| Compound | Symmetry | Method | Remark | Formation energy from the elements [eV per atom] |
|---|---|---|---|---|
| Cu2SiSeTe2 | Cmc2_1, No. 36 | BEEF-vdW | doubtful: it includes the strain energy of another functional's geometry | -0.09 |
| lithium magnesium zinc nitride Li2MgZnN2 | R3m, No. 160 | PBEsol | - | -0.52 |
| ZnSnO3 | Amm2 | revTPSS | - | -1.33 |
| zirconium cobalt boride ZrCo3B | Pm-3m, No. 221 | RPA@PBEsol | doubtful: it includes the strain energy of another functional's geometry | -0.32 |